{"formula": "(101) surface of α-cristobalite SiO₂ with 4.9 fluorine atoms per square nanometer", "case": "etch step (*O)2SiF2 + CHF3(g) → (*O)SiF3 + *OCHF2 (CHF3 breaking the Si-O back bond; once the site has reacted with 1 HF), supercell cross-section 1.63 nm²", "xc": "transition-state theory on HSE06-D3(BJ)//r²SCAN+rVV10 with a CCSD(T) cluster correction", "remark": "r2SCAN+rVV10 missed its lab check on barriers", "log₁₀ of the barrier-crossing rate (s⁻¹ per free site) from the gas phase at 25 °C and 1 Torr": -46.4, "log₁₀ of the barrier-crossing rate (s⁻¹ per free site) from the gas phase at 250 °C and 1 Torr": -25.9, "log₁₀ of the barrier-crossing rate (s⁻¹ per free site) from the gas phase at 600 °C and 1 Torr": -14.7, "log10 of the rate constant in s⁻¹ for passage from the adsorbed state through the TS at 25 °C": -38.4, "log10 of the rate constant in s⁻¹ for passage from the adsorbed state through the TS at 250 °C": -17.0}
{"formula": "hydrogen-terminated germanium (111) with one Ge-H bond per top-layer atom", "case": "etch step (*Ge)3Ge(OH) + HF(g) → (*Ge)2GeF(OH) + *GeH (HF breaking the Ge-Ge back bond), supercell cross-section 1.25 nm²", "xc": "transition-state theory on HSE06-D3(BJ)//r²SCAN+rVV10", "remark": "r2SCAN+rVV10 missed its lab check on barriers; a structure isn't fully relaxed", "log₁₀ of the barrier-crossing rate (s⁻¹ per free site) from the gas phase at 25 °C and 1 Torr": -26.1, "log₁₀ of the barrier-crossing rate (s⁻¹ per free site) from the gas phase at 250 °C and 1 Torr": -13.6, "log₁₀ of the barrier-crossing rate (s⁻¹ per free site) from the gas phase at 600 °C and 1 Torr": -6.9}